Within r2SCAN+rVV10, the copper gold aluminum sulfide CuAuAl₂S₄ [I4̄] is found to have a calculated Eg^dir of 1.669 eV.
the lead mercury tin sulfide Pb₂HgSn₃S₆ [C2/m] was studied in HSE06 hybrid DFT, where its calculated Eg^dir equals 0.827 eV.
CdS [P3121] was studied in rSCAN, where its calculated Eg^dir equals 1.608 eV. In the lab, CdS (wurtzite, P63mc) shows a band gap of 2.5 eV.
Within r2SCAN meta-GGA, AuCu2VSe4 [P-42m] (on the lattice of AgCu2VSe4) is found to have a calculated Eg^dir of 1.104 eV.